DFT results

When Ga4PN3 in P-43m is calculated with DFT-PBE, the ΔH_mix relative to GaP (F-43m) and GaN (F-43m) is 199.0 meV/atom.